Simulation summary

At the PBEsol on HSE06 geometries level, the complex formed by Cu at an interstitial site and Zr replacing Hf in baddeleyite-type HfO2 (charge +2, spin 1/2, about C1 symmetry, nucleus: Cu with 4 O at 1.90 to 1.91 Å and 2 Hf at 2.55 Å, part of the defect and with the most spin) shows a net spin on the atom (in its Voronoi cell) of 0.510 electrons.
According to HSE, Ga on Si's site next to S on C's site in 4H-SiC [P63mc] (4H polytype, charge 0, spin 1/2, on the hexagonal site of C and the hexagonal site of Si, about C1 symmetry, nucleus: Si with 3 C at 1.83 to 1.84 Å and 1 S at 2.19 Å, with the most spin) (remark: may not be the lowest state of this charge; the cell is far too small for this state; sensitive to the k-mesh) has a net spin on the atom (in its Voronoi cell) of 0.114 electrons, a net s spin on the atom (in its PAW sphere) of 0.004 electrons, a net p spin on the atom (in its PAW sphere) of 0.040 electrons and a net d spin on the atom (in its PAW sphere) of 0.008 electrons.